| crystal | symmetry | theory | result |
|---|---|---|---|
| hexagonal In3Cu2Hf3 | P-62m | r2SCAN meta-GGA | magnitude of the Cu quadrupole coupling constant 17.2 MHz; highest pure quadrupole resonance frequency of copper 8.62 MHz; EFG Vzz (In) -8.33 ×10²¹ V/m²; In quadrupolar asymmetry parameter ηQ 0.10; magnitude of the In quadrupole coupling constant 156 MHz; highest pure quadrupole resonance frequency of indium 25.9 MHz |
| rhombohedral Mo6LuSe8 | R-3 | r2SCAN meta-GGA | n(Lu 5d) per atom summed over filled states 1.8; n(Lu 4f) per atom summed over filled states 14; DOS-weighted average of E − EF over occupied Lu 4f states -6.22 eV; n(Mo 4d) per atom summed over filled states 5.2; DOS-weighted average of E − EF over occupied Mo 4d states -2.47 eV; n(Se 4p) per atom summed over filled states 4.4 |